First-principles data

Q: What does HSE06 give for Al2 Ir1 Pt1 [#123]?
A: The formation energy is -1.12 eV atom⁻¹.

Task: estimate the HISS result for Ag1 Al1 O2 [#122].
Answer: calculated minimum direct energy gap 3.552 eV

Q: What does SevenNet-l3i5+D3(BJ) (machine-learned potential) give for Na2Li2SnO4 [C2/m]?
A: The G_Hill is 40.62 GPa, the isotropic Young's modulus in the Voigt–Reuss–Hill (VRH) scheme is 102.2 GPa, the Poisson's ratio (Voigt–Reuss–Hill average) is 0.258, the longitudinal wave velocity of the polycrystalline aggregate is 5.736 km s⁻¹, the polycrystalline shear wave velocity is 3.274 km s⁻¹ and the θD from elastic constants is 475.6 K.

Q: What does DSH give for Ba2 Br2 Hg1 O2 [#12] (+2.4% [001] uniaxial strain, lateral dimensions fixed)?
A: The calculated energy gap is 6.18 eV.

Q: What does MGGAC give for Al2 Cd2 S2 Se3 [#164]?
A: The me* is 0.37 m0.

Task: estimate the PET-OMat-S (machine-learned potential) result for Cl6 Cs2 Ga1 Li1 [#164].
Answer: volume per atom 29.4 Å3/atom

Q: What does HSE06 give for BeCd3Te2Se2 [Cmm2]?
A: The mean nearest-neighbour (NN) separation for tellurium is 2.484 Å.

Task: estimate the r2SCAN result for Ni2CuGa [P4/mmm] (on the lattice of Pt2CuGa) (remark: doubtful).
Answer: Fermi velocity averaged over the Fermi surface 3.253 10⁵ m/s

Task: estimate the PET-MAD-S 1.6+D3(BJ) (machine-learned potential) result for Cl1 F2 Li1 [#12].
Answer: G_Hill 13.40 GPa, isotropic Young's modulus in the Voigt–Reuss–Hill (VRH) scheme 36.00 GPa, Poisson's ratio (Voigt–Reuss–Hill average) 0.343, longitudinal wave velocity of the polycrystalline aggregate 4.612 km s⁻¹, polycrystalline shear wave velocity 2.256 km s⁻¹ and θD from elastic constants 323.6 K

Experimentally, Sc2Si2O7 (C2/m) has a refractive index of 1.793 (thortveitite, single crystal, at 589 nm, middle principal value).
Task: estimate the HSE06+BSE result for thortveitite (Sc₂Si₂O₇).
Answer: binding energy Eb of the lowest-energy direct exciton 1.167 eV, spectral position of the lowest-energy bright exciton 5.809 eV and real part of the complex refractive index at 589 nm with excitonic effects 1.907

Q: What does r2SCAN+SOC give for Au1 Pd1 Sb2 [#164]?
A: The volume per atom is 22.1 Å3/atom.

Task: estimate the PET-OMAD-S (machine-learned potential) result for Au1 F1 [#141].
Answer: volume per atom 18.4 Å3/atom

Q: What does r2SCANh give for Mg2 Se1 Te1 [#123]?
A: The calculated minimum direct energy gap is 1.992 eV.

Task: estimate the r2SCAN result for Cs1 H1 Sn1 [#40] (+2.25% [010]/[100] shear strain).
Answer: min. optical phonon freq. at Γ (imag. as negative) 38.46 1/cm

Task: estimate the HSE06 result for Sn3Si5 [I-42m].
Answer: elastic stiffness constant C13 48.60 GPa, elastic stiffness constant C33 119.6 GPa, elastic stiffness constant C44 58.70 GPa, Poisson's ratio (Voigt–Reuss–Hill average) 0.227, theoretical Vickers hardness (Hv, empirical model) 7.262 GPa and longitudinal wave velocity of the polycrystalline aggregate 5.763 km s⁻¹

Q: What does SevenNet-l3i5 (machine-learned potential) give for K4 O5 Pd2 S1 [#8]?
A: The incompressibility is 54 GPa.

Q: What does HSE06+D3(BJ) give for In1 Sb3 Se1 Te5 [#6] (remark: doubtful: the gap is so narrow that the bands may be crossed or inverted)?
A: The calculated energy gap is 0.06 eV.

Task: estimate the HSE06 result for Al2 In3 N2 P3 [#160].
Answer: volume per atom 19.2 Å3/atom

Q: What does r2SCAN give for Ga2 Ge5 La4 Si1 [#5]?
A: The formation energy is -0.79 eV atom⁻¹.

Q: What does AM05 give for Ag5In [P-62m]?
A: The volume per atom is 17.3 Å3/atom.

Task: estimate the r2SCAN result for B2 Cd1 O4 [#66].
Answer: min. optical phonon freq. at Γ (imag. as negative) 47.62 1/cm, orientationally averaged electronic relative permittivity εr,∞ 3.255 and zero-frequency electronic refractive index (directional average) 1.804

Task: estimate the PBEsol result for Al1 N4 Ru1 W2 [#156].
Answer: min. optical phonon freq. at Γ (imag. as negative) 55.81 1/cm

Experiment gives unstrained CuGaTe2 (chalcopyrite, I-42d) a band gap of 1.23 eV.
Q: What does DD-PBE0 give for chalcopyrite CuGaTe₂ [#122] (under uniaxial strain of +1.5% in the [110] direction)?
A: The calculated energy gap is 0.81 eV.

Task: estimate the PET-OMAD-S+D3(BJ) (machine-learned potential) result for wurtzite GaAs [#186] ((112̄0) biaxial strain, ε = -3%).
Answer: min. optical phonon freq. at Γ (imag. as negative) 45.29 1/cm